Computed values

r²SCAN+rVV10 run on orthorhombic Sc2PbZrO6 [Pmn21, No. 31] finished: hole mass (harmonic mean over directions) = 1.918 m_e
r2SCAN run on orthorhombic Mg5Zn2S7 [Immm, No. 71] (remark: doubtful) finished: hole mass (harmonic mean over directions) = 0.635 m_e
r2SCAN run on rhombohedral LaBi2FeO6 [R3, No. 146], under 20 GPa (remark: doubtful) finished: hole mass (harmonic mean over directions) = 2.038 m_e
PBE run on Pb6SeS5 [C2/m], -1.5% biaxial strain in the (010) plane finished: hole mass (harmonic mean over directions) = 0.136 m_e, energy relative to the unstrained cell = 4.012 meV/atom, mean in-plane stress, positive in tension = -1.548 GPa